First-principles data

Q: What does r2SCAN+rVV10 give for Te-doped tetragonal Hf0.5Zr0.5O2 (P42/nmc) with 3.12% of the cation sites substituted (stress-free, one quasi-random Zr16Hf15TeO64 cell)?
A: The mean Z* of Te is 5.54 e, the mean Z* of Hf is 5.32 e, the mean Z* of Zr is 5.42 e and the mean Z* of O is -2.69 e.

Task: estimate the r2SCAN+rVV10 result for Pca2₁ ZrO2 with 3.12% Te on the cation sites (stress-free, one quasi-random Zr31TeO64 cell).
Answer: mean Z* of Te 5.56 e, mean Z* of Zr 5.39 e and mean Z* of O -2.70 e

Q: What does r2SCAN+rVV10 give for Te-substituted HfO2 (monoclinic, P21/c) with a Te cation fraction of 6.25% (stress-free, one quasi-random Hf30Te2O64 cell)?
A: The mean Z* of Te is 5.42 e, the mean Z* of Hf is 5.17 e and the mean Z* of O is -2.59 e.